crystal & space group & functional & remark & alloy formation enthalpy from the C2/m parent compounds SrGe$_{2}$Br$_{6}$ and SrGe$_{2}$Cl$_{6}$ [meV per atom] \\
\hline
SrGe$_{2}$Br$_{3}$Cl$_{3}$ & No. 8 & SCAN+rVV10 & doubtful: the cell and its end members may not have kept one structure & -0.887 \\
SrGe$_{2}$BrCl$_{5}$ & No. 8 & rVV10 & doubtful: the cell and its end members may not have kept one structure & -15.68 \\